r2SCAN+rVV10 run on short-circuited SrRuO3/KNbO3/SrRuO3 (001) capacitor with a tetragonal P4mm film and SrO-terminated electrodes, 17 cation planes thick, ending in NbO2, cubic perovskite SrRuO3 strained to fit the film, abrupt single-domain model, at the interface that the polarization points away from (remark: not checked against measurements) finished: areal density of contacts from the film's Nb to the electrode's Sr = 25.4 per nm², shortest length of contacts from the film's Nb to the electrode's Sr = 3.54 Å, mean length of contacts from the film's Nb to the electrode's Sr = 3.54 Å, areal density of contacts from the film's K to the electrode's Sr = 6.3 per nm², shortest length of contacts from the film's K to the electrode's Sr = 4.15 Å, mean length of contacts from the film's K to the electrode's Sr = 4.15 Å